Computed values

At the r²SCAN level, Ba2Bi2Si4O13 in C2/c, #15 shows a mean phonon frequency (Ba) of 97 cm-1, a mean phonon frequency (Bi) of 107 cm-1, a mean phonon frequency (Si) of 583 cm-1 and a mean phonon frequency (O) of 465 cm-1.